Computed values

compound	space group	method	result
Ca9Si3Sb2	I-4m2	r2SCAN	density 2.41 g/cm3; formation energy ΔE$_{cp}$ relative to the most competing phases 82 meV atom⁻¹; E$_{coh}$ 3.42 eV per atom
Fe$_{2}$CuAl$_{5}$	Pnnm	r2SCAN	formation energy per atom -0.1 eV per atom
K$_{2}$Na$_{8}$O$_{5}$	R$\bar{3}$m	r²SCAN+rVV10	bulk modulus B 21 GPa
CaNiTc$_{2}$O$_{6}$	R3	r²SCAN+U	largest atomic magnetic moment 1.68 μB; saturation magnetisation μ_0M_s 0.21 T; FM stabilisation energy against the most favourable competing order -157 meV per magnetic atom
CaBe$_{13}$	Fm$\bar{3}$c	r²SCAN+rVV10	formation energy per atom -0.1 eV per atom
Zr$_{2}$SiO$_{6}$	C2/c	PBE	density 4.63 g/cm3; formation energy ΔE$_{cp}$ relative to the most competing phases 39 meV atom⁻¹; E$_{coh}$ 7.14 eV per atom
RbPbYF$_{6}$	P$\bar{6}$	r2SCAN	average volume per atom 15 Å^3/atom
LaScSb$_{2}$	R$\bar{3}$m	r2SCAN	magnetic moment 0.0 μ_B/atom
UOI$_{4}$	I4/m	HSE06	calculated smallest direct gap 1.52 eV
BaTeF$_{6}$	R$\bar{3}$m	r2SCAN	density 4.91 g/cm3; formation energy ΔE$_{cp}$ relative to the most competing phases 103 meV atom⁻¹; E$_{coh}$ 4.12 eV per atom
NaSb(BO$_{3}$)$_{2}$	R$\bar{3}$	r2SCAN	magnetic moment 0.0 μ_B/atom
Zn2Mn3Si5N10	Cm	r2SCAN	magnetic moment 0.0 μ_B/atom